DFT results

GeOsSe (space group #31)
functional: DD-RSH-CAM with spin-orbit coupling
calculated VBM–CBM gap: 0.6 eV

PdMg₂Te₂ (space group #122)
functional: HSE06 hybrid DFT
calculated VBM–CBM gap: 0.7 eV

In₅O₆HCl₄ (space group #11)
functional: G0W0 with spin-orbit coupling
calculated VBM–CBM gap: 3.7 eV

Ba₆Si₂O (space group #14)
functional: r2SCAN meta-GGA
calculated VBM–CBM gap: 0.1 eV

Tc₃Mo₃RbCsSb₃Se₃ (space group #11)
functional: HSE06 hybrid DFT
calculated VBM–CBM gap: 0.6 eV

AlZnBa₂F₉ (space group #62)
functional: G0W0 with spin-orbit coupling
calculated VBM–CBM gap: 10.4 eV

Zn₃Sb₄O₆F₆ (space group #217)
functional: HSE06 hybrid DFT
calculated VBM–CBM gap: 4.6 eV

(NH4)8MnO4(IO4)7 (space group P-4), start: r²SCAN
functional: GW (G₀W₀@r²SCAN)
calculated VBM–CBM gap: 5.5 eV

CoSbSe (space group Pbca)
functional: r²SCAN+rVV10
calculated VBM–CBM gap: 0.5 eV

NaGeP (space group P63mc)
functional: r²SCAN+rVV10
calculated VBM–CBM gap: 0.8 eV

MgTcSi62 (space group R3m)
functional: r²SCANh
calculated VBM–CBM gap: 0.7 eV

ordered AuGa₀.₅Al₀.₅O₂ (space group #164)
functional: HSE06 hybrid DFT
calculated VBM–CBM gap: 1.4 eV